DFT results

tetragonal SnGaAgS₄ (I4̄) / G0W0 from r2SCAN / calculated G₀W₀ gap 2.81 eV
orthorhombic GeAsSe (Pnna) / G0W0 from r2SCAN / calculated G₀W₀ gap 2.55 eV
tetragonal PbCl₂F₂ (I4/mmm) / G0W0 from r2SCAN / calculated G₀W₀ gap 4.09 eV
defect chalcopyrite cadmium gallium selenide, atoms: as cut / G0W0 from r2SCAN / calculated G₀W₀ gap 2.56 eV; vs lab value: band gap 2.43 eV (single crystal, photoelectric measurements)
CsPb2Cl9 (P63/mmc) / G0W0 from r2SCAN / calculated G₀W₀ gap 3.44 eV
tetragonal germanium disulfide (P4₂/nmc) / G0W0 from r2SCAN / calculated G₀W₀ gap 2.74 eV; vs lab value: GeS2 (phase not stated): band gap 3.4 eV
BeTiN2 (P-3m1) / G0W0 from r2SCAN / calculated G₀W₀ gap 3.63 eV